DFT results

Within HSE06@PBE, NaLiS2 (P3m1) (+1% biaxial strain in the (0001) plane) is found to have a calculated band gap of 2.31 eV.
NaMg14Nb (P-6m2) (+1.5% biaxial strain in the (11-20) plane) was studied in r²SCAN, where its calculated band gap equals 0.00 eV.
Within rSCAN, GaYBN3 (Cmcm) is found to have a calculated band gap of 0.89 eV.
Ga2Al3As5 (I-4m2) was studied in GGA-PBE, where its calculated band gap equals 0.99 eV.